When NbW (Amm2, #38) is calculated with LAK (remark: doubtful), the N(E) within ~0.2 eV of EF is 0.696 states/eV per atom.
When HfSn₂GeO₈ (Pmmm, #47) is calculated with r²SCAN+rVV10, the volume is 11.5 Å³/atom.
When GeSiC₂ (P4̄m2, #115) (+2% biaxial strain in the (001) plane) is calculated with PBEsol, the E_strain is 10.23 meV atom⁻¹ and the average in-plane stress (σxx + σyy)/2 (tensile > 0) is 7.380 GPa.
When TaTiHf₂Nb₂Si₄ (P2/m, #10) is calculated with r2SCAN, the mean bond length at the Nb site for 6-fold coordination is 2.666 Å and the mean bond length at the Hf site for 6-fold coordination is 2.703 Å.
We ran HSE06 on Ba₂SrIn (P4mm, #99) and found that its N(E) within ~0.2 eV of EF is 0.983 states/eV per atom, its average electron speed at the Fermi level is 2.855 10⁵ m/s, its G_Hill is 7.33 GPa, its polycrystalline Young's modulus (Hill) is 18.54 GPa, its C11 is 22.11 GPa and its C12 is 8.20 GPa.
When SrCuGe (P6₃/mmc, #194) (+1.6% biaxial strain in the (11-20) plane) is calculated with HSE06, the calculated bandgap is 0.00 eV.
We ran r2SCAN on Ti2CrN (R-3m) (remark: without LO-TO splitting) and found that its maximum zone-center phonon frequency (no LO-TO splitting) is 567 cm-1.
When BaSrSb₂As₂ (Pm, #6) is calculated with MACE-MPA-0 (machine-learned potential), the formation enthalpy is -0.75 eV/atom.
When Sn₄AsI₂Br₃ (C2/m, #12) is calculated with evGW0@PBEsol, the calculated bandgap is 0.85 eV.
We ran LAK on SnPb₂SSe₂ (P3̄m1, #164) and found that its volume is 29.8 Å³/atom.
When ZrAgGa (P6̄m2, #187) is calculated with LDA, the N(E) within ~0.2 eV of EF is 0.656 states/eV per atom and the average electron speed at the Fermi level is 3.931 10⁵ m/s.
We ran MACE-MPA-0 (machine-learned potential) on Ti₂PdAg (P4/mmm, #123) and found that its C44 is 71.41 GPa, its Poisson's ratio (Voigt–Reuss–Hill average) is 0.367, its speed of sound (longitudinal, polycrystalline) is 4.844 km/s, its transverse acoustic velocity vT in polycrystalline form is 2.219 km/s and its Debye temperature (elastic) is 293.2 K.
When NbSbP2O10 (P4mm) is calculated with r2SCAN, the volume is 11.7 Å³/atom.
When ZrHfGeS₆ (P3m1, #156) is calculated with HSE06, the calculated bandgap is 1.21 eV.
When TaVGe (Fmmm) is calculated with PET-MAD-S 1.6 (machine-learned potential), the formation enthalpy is -0.24 eV/atom.
We ran PBEsol on BaZnAgSnGe (Imm2, #44) and found that its N(E) within ~0.2 eV of EF is 0.308 states/eV per atom.
We ran r2SCAN on ZrGeO₄ (Cmmm, #65) (+1.5% biaxial strain in the (001) plane) and found that its E_strain is 5.877 meV atom⁻¹ and its average in-plane stress (σxx + σyy)/2 (tensile > 0) is 5.521 GPa.
We ran PET-OMat-S (machine-learned potential) on WAg2 (Immm) and found that its B0 is 147 GPa.
We ran PET-OMat-S (machine-learned potential) on La₂Ni₈SiGe (Immm, #71) and found that its formation enthalpy is -0.50 eV/atom.
We ran PBEsol on Zr₄Cu₃In (P4/mmm, #123) and found that its B0 is 116 GPa.
We ran GAM on LiOsF₆ (P312, #149) and found that its formation enthalpy is -2.12 eV/atom.
When CsRb2I3 (P-3m1) is calculated with r2SCAN, the harmonic mean of the directional hole effective masses is 1.271 m₀.
When Ca4In (I4/m) is calculated with LDA (remark: doubtful), the N(E) within ~0.2 eV of EF is 0.954 states/eV per atom.
When Cu2Ga2SeTe3 (C2) (-3.6% biaxial strain in the (001) plane) is calculated with PBEsol (remark: without LO-TO splitting), the maximum zone-center phonon frequency (no LO-TO splitting) is 240 cm-1.
We ran PBEsol on Sc₄Ir₃ (R3̄m, #166) and found that its C33 is 191.3 GPa, its C44 is 61.96 GPa, its Poisson's ratio (Voigt–Reuss–Hill average) is 0.329, its speed of sound (longitudinal, polycrystalline) is 4.623 km/s, its transverse acoustic velocity vT in polycrystalline form is 2.334 km/s and its Debye temperature (elastic) is 296.4 K.
When ZnHgSi2O6 (R3) is calculated with HSE12+SOC, the volume is 8.9 Å³/atom.
When δ′-NbN (P6₃/mmc, #194) (+1.6% uniaxial strain along [0001]) is calculated with r2SCAN (remark: without LO-TO splitting), the maximum zone-center phonon frequency (no LO-TO splitting) is 647 cm-1.
When TaNb₄Mo (Cmmm, #65) (+2% uniaxial strain along [100], other dimensions held) is calculated with PBEsol, the minimum optical phonon frequency ω_min at the Γ point (imaginary modes negative) is 111.2 cm-1.
When HfZr₂C₃ (P3m1, #156) (+1.6% biaxial strain in the (0001) plane) is calculated with SevenNet-l3i5 (machine-learned potential), the volume is 16.7 Å³/atom.
When CaMg2CdO4 (Cmmm) (-3% biaxial strain in the (001) plane) is calculated with r²SCAN+D3(BJ)-ATM, the volume is 11.1 Å³/atom.
When ZrNbW2N2 (Amm2) is calculated with r2SCAN, the formation enthalpy is -0.61 eV/atom.
When HfTiAl₆ (P6̄m2, #187) is calculated with r2SCAN, the formation enthalpy is -0.34 eV/atom.